First-principles data

Task: estimate the PET-OMat-S (machine-learned potential) result for CGeSi3 (R3m).
Answer: heat of formation 0.35 eV/atom

Task: estimate the DFT-PBEsol result for Zn2SeTe (P3m1).
Answer: heat of formation -0.50 eV/atom

Task: estimate the BEEF-vdW result for Nb₆CN₂ (P312).
Answer: heat of formation -0.80 eV/atom

Q: What does SevenNet-l3i5 (machine-learned potential) give for HgMnPd (P4/nmm) (remark: not the ground state; doubtful: it relaxed to a cell whose proportions differ from the given one's by over 8%)?
A: The heat of formation is -0.15 eV/atom.

Task: estimate the hybrid DFT (HSE06) result for MgCd₂ZnO₄ (R3m) (remark: doubtful: it includes the strain energy of another functional's geometry).
Answer: heat of formation -1.51 eV/atom

Q: What does RPA@r2SCAN give for MoSi₂C₃ (P3m1)?
A: The heat of formation is 0.12 eV/atom.

Q: What does hybrid DFT (HSE06) give for BaAgGa₃ (I4mm)?
A: The heat of formation is -0.39 eV/atom.

Task: estimate the r2SCAN+D3(BJ) result for As₂SSe₂ (C2/m).
Answer: heat of formation -0.14 eV/atom

Q: What does MACE-MPA-0 (machine-learned potential) give for Sr₂PtCu₃ (R3̄m)?
A: The heat of formation is -0.25 eV/atom.

Q: What does r2SCAN+rVV10 give for Zr4NiCu (I422)?
A: The heat of formation is -0.21 eV/atom.

Q: What does DFT (r2SCAN) give for BaSrFe₂O₆ (Fm3̄m)?
A: The heat of formation is -2.23 eV/atom.

Task: estimate the PET-OMat-S (machine-learned potential) result for TaNi₂B₄ (Immm).
Answer: heat of formation -0.42 eV/atom